tetragonal KCdF₂Br (P4/mmm, no. 123) by PBEsol => calculated minimum vertical band gap 3.238 eV
Cd3Hg2S4Te (Imm2), at 4 GPa by HSE06 => calculated minimum vertical band gap 0.860 eV
orthorhombic ZrGeO₄ (zirconium germanate) (Cmmm, no. 65), +1.5% biaxial strain in the (001) plane by HSE06 => calculated minimum vertical band gap 3.077 eV, strain-induced change in total energy 5.636 meV atom⁻¹, ⟨σ∥⟩ (tension positive) 5.534 GPa
Ba4Zn2SbAsBi2 (Cm) by r2SCAN => calculated minimum vertical band gap 0.461 eV
rhombohedral Pb₄SSe₂Te (R3m, no. 160) by LDA => calculated minimum vertical band gap 0.162 eV
rhombohedral Mg₂CdHg₄S₇ (R3m, no. 160), +1.5% biaxial strain in the (0001) plane, other dimensions held by HSE06 => calculated minimum vertical band gap 1.046 eV, strain-induced change in total energy 4.692 meV atom⁻¹, ⟨σ∥⟩ (tension positive) 1.952 GPa
monoclinic Sr₂Ga₂Al₂TeS₇ (Cm, no. 8), +2.4% uniaxial strain along [100], other dimensions held by r2SCAN => calculated minimum vertical band gap 3.174 eV
half-Heusler TiPdGe, +1.5% biaxial strain in the (110) plane by HSE06 => calculated minimum vertical band gap 1.806 eV, strain-induced change in total energy 6.128 meV atom⁻¹, ⟨σ∥⟩ (tension positive) 3.617 GPa
rhombohedral Zr₄S₇Te (R3m, no. 160), on the lattice of Sn4S7Te by HISS => calculated minimum vertical band gap 1.018 eV
monoclinic Rb₂NaInCl₄ (P2/m, no. 10) by r2SCAN => calculated minimum vertical band gap 3.492 eV
trigonal RbPtO₆Cl (P312, no. 149), +1% uniaxial strain along [0001] by HSE06 => calculated minimum vertical band gap 3.427 eV
Ca2GeO4 (Pbam), on the lattice of Ca2SnO4 by HSE06 => calculated minimum vertical band gap 4.066 eV
BeMgSn2P4 (I-42m) by PBEsol => calculated minimum vertical band gap 0.800 eV
orthorhombic Rb₃NaI₄ (Cmmm, no. 65) by SOGGA11-X => calculated minimum vertical band gap 6.029 eV
Bi2Ge2O7 (C2/m), at 12 GPa by DSH => calculated minimum vertical band gap 4.163 eV
1T-tin(IV) selenide (P3̄m1, no. 164), +3% uniaxial strain along [11-20] by HSE06+D3(BJ) => calculated minimum vertical band gap 1.600 eV, strain-induced change in total energy 6.841 meV atom⁻¹, tension-positive uniaxial stress 2.844 GPa; vs lab value: unstrained SnSe2 (CdI2 type (C6), P-3m1): smallest direct gap 1.62 eV (direct transition, optical absorption)